Simulation summary

- Na2La4Ta2S11O (space group P1, No. 1), at 6 GPa: revPBE0 calculated band gap 2.79 eV